HISS run on La₂O₅Pb in Pbam finished: bulk modulus = 159 GPa
HSE12 run on HfN, (112̄0) slab, ~8 Å thick, outermost Hf replaced by Mo finished: calculated band gap = 0.00 eV
N12 run on In₂NNi₆(111) slab in Fm3̄m, 13.0 Å thick layer finished: density of states within about 0.2 eV of the Fermi level = 0.737 states/eV per atom
DFT-PBEsol run on PdSe(101) slab in P4₂/mmc, 12.7 Å thick layer finished: work function = 5.23 eV
DFT (LDA) run on Hf5Se7Te3 in P3m1, neutral Te vacancy (site 3 of 3), 45-atom cell, from the pure elements (remark: doubtful: it includes the strain energy of another functional's geometry) finished: defect formation energy = 2.58 eV
DFT-HSE06 run on MgCd3Te4 in P-43m finished: shear modulus (Hill average) = 14.17 GPa, Young's modulus (Hill average) = 37.92 GPa, elastic constant C11 = 50.56 GPa, elastic constant C12 = 33.31 GPa, elastic constant C44 = 19.76 GPa, Poisson's ratio (Hill average) = 0.338
DFT-r2SCAN run on AuCuIn₂Te₄ in I4̄, cadmium-on-gold substitution, 1 of 5 replaced finished: lattice constant a = 6.360 Å, lattice constant c = 12.75 Å, mean distance from the doped site to its 4 nearest neighbours = 2.841 Å, change in volume per atom = 1.482 %
MS0 run on anti-Th3P4-type As₃Yb₄, neutral interstitial nitrogen, As-rich limit, 28-atom supercell finished: defect formation energy = 1.52 eV
DFT-r2SCAN run on PoZr(101̄0) slab in P6₃/mmc, 6.5 Å thick layer finished: surface energy = 0.18 J/m²
HISS run on K2MgH3F in Immm, (100) surface, 9.9 Å film finished: calculated band gap = 4.39 eV
DFT-r2SCAN run on C₂HfTa(001) slab in P4/nmm, 9.0 Å thick layer finished: surface energy = 1.82 J/m²
DFT-PBEsol run on CGeSi(100) slab in I4̄m2, 8.3 Å thick layer finished: density of states within about 0.2 eV of the Fermi level = 0.220 states/eV per atom
DFT-r2SCAN run on AlC₂O₆Rb in R3̄ finished: calculated widest gap near the Fermi level = 5.444 eV, calculated gap between filled and empty levels = 5.444 eV
DFT-PBEsol run on Ag₂GeO₃(100) slab in Cmc2₁, 9.7 Å thick layer finished: surface energy = 0.22 J/m²
DFT-r2SCAN run on AgCu2SnSe4 in I-42m finished: lattice constant a = 5.793 Å, lattice constant c = 11.39 Å
DFT-PBEsol run on CrIr₅(110) slab in Amm2, 4.6 Å thick layer (remark: doubtful) finished: calculated band gap = 0.00 eV
PET-OMat-S (machine-learned potential) run on AsAuSr in P6̄m2 finished: volume = 25.5 Å³ per atom
r2SCAN+SOC run on Au₃In₄Sn₂ in I4̄m2, neutral interstitial carbon, 45-atom supercell, referenced to the pure elements (remark: doubtful: it includes the strain energy of another functional's geometry) finished: defect formation energy = 3.76 eV
DFT-PBEsol run on LaO₄Sb in I4₁/a finished: volume = 14.1 Å³ per atom
DFT-r2SCAN run on Au₂NiZn₂, (001) slab, ca. 11 Å thick, in the ordered crystal's own setting, outermost Zn sites occupied by Li finished: density of states within about 0.2 eV of the Fermi level = 0.382 states/eV per atom
DFT-HSE06 run on Cd₇S₅Se₂ in I4̄m2 finished: calculated widest gap near the Fermi level = 1.824 eV, calculated gap between filled and empty levels = 1.824 eV
DFT (LDA) run on In2SeS in Pmn21, sheet, 3 layers finished: electron affinity = 5.05 eV
MEAM (force field) run on Co₂Ni in I4/mmm finished: volume = 11.0 Å³ per atom
DFT-HSE06 run on GaMnSn(001) slab in I4/mmm, 6.1 Å thick layer finished: net moment = 1.27 μB per atom
MACE-MPA-0 (machine-learned potential) run on SrNiAl2 in Cmcm, Sn substituting for Al, 1 in 16 finished: substitution energy = -0.06 eV
DFT-HSE06 run on HfIr2In in I4/mmm finished: density of states within about 0.4 eV of the Fermi level = 0.164 states/eV per atom
HSE12 run on LaMnF5 in C2/c, neutral F vacancy (next to 1 La and 1 Mn), 28-atom cell (remark: not the ground state) finished: calculated widest gap near the Fermi level = 3.344 eV, calculated gap between filled and empty levels = 1.614 eV, largest spin moment on one atom = 4.452 μB
DFT-r2SCAN run on AgGaMg₂S₄ in Fmm2 finished: onset of strong absorption (10 per μm) = 3.656 eV, reflectance at 589 nm = 16.51 %, refractive index at 589 nm = 2.369, extinction coefficient at 589 nm = 0.000, refractive index at 193 nm = 2.724, extinction coefficient at 193 nm = 1.219
DFT-r2SCAN run on Ge11Si5 in Cm finished: calculated widest gap near the Fermi level = 0.664 eV, calculated gap between filled and empty levels = 0.664 eV
DFT-r2SCAN run on Cd₄SSeTe₂ in Cm finished: energy of formation = -0.64 eV per atom
DFT-PBEsol run on Ga₈Ru₃Sc₃Zn in R3m, intermediate pair configuration finished: density of states within about 0.4 eV of the Fermi level = 0.393 states/eV per atom
MS1 run on SrSnO3 in Imma, Rh substituting for Sn, 25% Rh finished: net spin moment of the cell = 1 μB, largest spin moment on one atom = 0.660 μB